DFT results

cubic BN (F-43m) with Si on 3.12% of the N sites (2.7×10²¹ cm⁻³) (periodic array of neutral dopants, at the undoped r2SCAN lattice, site symmetry 3m, no spin-orbit coupling) was studied in HSE06 on r²SCAN geometries (remark: not checked against measurements; another form is close in energy, and other methods may prefer it), where its theoretical average energy of the spin-majority Si p gap state, referenced to the valence-band maximum equals 1.84 eV, its theoretical bottom of the majority-spin Si p level in the gap above the valence band edge equals 1.72 eV, its theoretical upper edge of the majority-spin Si p in-gap level relative to the VBM equals 1.96 eV, its in-gap Si p-level filling (majority spin) equals 100 % and its Si projection of the majority-spin Si p-like in-gap band equals 27 %.